Computed values

β-Ga2O3(-201) slab in vacuum (6 cation layers, bulk space group C2/m), indexed on a 12.2 × 3.0 × 5.8 Å cell, 2×1 cell, with 2 × (O added as a peroxide) on each face per 45 Å² cell
functional: r²SCAN+rVV10
remark: not checked against measurements
avg. cation Bader charge, cation layer no. 1 from surface, avg. of both faces: 1.94 e
avg. cation Bader charge, cation layer no. 2 from surface, avg. of both faces: 1.93 e
avg. cation Bader charge, cation layer no. 3 from surface, avg. of both faces: 1.95 e

freestanding (100)-oriented film of TiO2 in the α-PbO2 structure (Pbcn, 6 cation layers thick), indexed on a 4.5 × 5.5 × 4.9 Å cell, with 3 H2O taken up on each face per 27 Å² cell
functional: r²SCAN+rVV10
remark: not checked against measurements
avg. cation Bader charge, cation layer no. 1 from surface, avg. of both faces: 2.36 e
avg. cation Bader charge, cation layer no. 2 from surface, avg. of both faces: 2.35 e
avg. cation Bader charge, cation layer no. 3 from surface, avg. of both faces: 2.35 e

free-standing (110)-cut membrane of rutile-structured GeO2 (P42/mnm) comprising 8 cationic layers, bare
functional: r²SCAN+rVV10
remark: not checked against measurements
avg. cation Bader charge, cation layer no. 1 from surface, avg. of both faces: 2.51 e
avg. cation Bader charge, cation layer no. 2 from surface, avg. of both faces: 2.59 e
avg. cation Bader charge, cation layer no. 3 from surface, avg. of both faces: 2.59 e
avg. cation Bader charge, cation layer no. 4 from surface, avg. of both faces: 2.59 e

(110) slab in vacuum with 10 cation layers cleaved from bulk rock-salt AlN (space group Fm-3m), 2×2 cell, with 5 H2O taken up on each face per 46 Å² cell
functional: r²SCAN+rVV10
remark: not checked against measurements
avg. cation Bader charge, cation layer no. 1 from surface, avg. of both faces: 2.49 e
avg. cation Bader charge, cation layer no. 2 from surface, avg. of both faces: 2.48 e
avg. cation Bader charge, cation layer no. 3 from surface, avg. of both faces: 2.47 e
avg. cation Bader charge, cation layer no. 4 from surface, avg. of both faces: 2.47 e
avg. cation Bader charge, cation layer no. 5 from surface, avg. of both faces: 2.47 e

freestanding (011)-oriented nonpolar Pbcn HfO2 thin film with a thickness of 8 cation layers, indexed on a 4.9 × 5.7 × 5.2 Å cell, with 3 H2O taken up on each face per 38 Å² cell
functional: r²SCAN+rVV10
remark: not checked against measurements
avg. cation Bader charge, cation layer no. 1 from surface, avg. of both faces: 2.67 e
avg. cation Bader charge, cation layer no. 2 from surface, avg. of both faces: 2.66 e
avg. cation Bader charge, cation layer no. 3 from surface, avg. of both faces: 2.66 e
avg. cation Bader charge, cation layer no. 4 from surface, avg. of both faces: 2.67 e